Q: What does r2SCAN+rVV10 give for SiTeO$_{5}$ [Pna2$_{1}$]?
A: The cell volume per atom is 13.1 Å³ per atom.

Task: estimate the r2SCAN+rVV10 result for ZnRh$_{2}$SiS$_{6}$ [Imma].
Answer: cell volume per atom 17.5 Å³ per atom